We ran r2SCAN on orthorhombic Y3PtSi3 (#44) and found that its ρ × λ (worst axis) is 46.5 ×10⁻¹⁶ Ω m² and its spin polarisation of the current is 12 %.
We ran r2SCAN on B2 RbF and found that its elastic tensor component C11 is 92.0 GPa, its elastic tensor component C12 is 10.0 GPa and its elastic tensor component C44 is 9.3 GPa.
When orthorhombic V3CrRu4 (#47) is calculated with r2SCAN, the Cr magnetic moment is 2.83 μB.
When rhombohedral Nb2CrFe3 (#166) is calculated with r2SCAN, the atomic volume is 13.6 Å^3/atom.
When NiPd3Zn2 (Cmmm) is calculated with r2SCAN, the magnetic moment is 0.00 Bohr magnetons per atom.
When orthorhombic NbSbTe4 (#36) is calculated with r2SCAN+rVV10, the atomic volume is 30.0 Å^3/atom.
When rhombohedral Hf2V3Ga (#166) is calculated with r2SCAN, the unscreened Drude plasma energy is 3.67 eV, the position of the lowest plasmon resonance is 18.45 eV, the localized surface plasmon resonance quality factor −ε1/ε2 at 633 nm is 0.08, the total solar absorptance of an opaque surface is 42 %, the light transmittance τv of a 10 nm layer is 24 % and the ⟨ε2^inter⟩ (800–2500 nm) is 39.
We ran r2SCAN on TiPtAuZn (F-43m) and found that its ε′(633 nm) is 0.19 and its imaginary part of the relative permittivity at 633 nm is 14.
When monoclinic Zn2NpO2(PO4)2 (#12) is calculated with r2SCAN, the electron effective mass along the b axis is 1.5 m_0.
When orthorhombic Ca5Mg3 (#65) is calculated with r2SCAN, the R at λ = 450 nm is 56 %, the R at λ = 550 nm is 65 %, the R at λ = 633 nm is 79 % and the R at λ = 650 nm is 81 %.
We ran r2SCAN on tetragonal Mn2NiRh5B2 (#127) and found that its magnitude of e²qQ/h at the Ni site is 7.81 MHz, its highest-frequency Ni NQR line is 3.92 MHz, its electric field gradient Vzz at B is 0.41 ×10²¹ V/m², its asymmetry parameter of the electric field gradient at B is 0.34, its magnitude of e²qQ/h at the B site is 0.399 MHz and its highest-frequency B NQR line is 0.204 MHz.
We ran r2SCAN on monoclinic Pd4Au3Sb2 (#12) and found that its width of the photon-energy range with hyperbolic dispersion is 0.00 eV and its ⟨ε2^inter⟩ (800–2500 nm) is 34.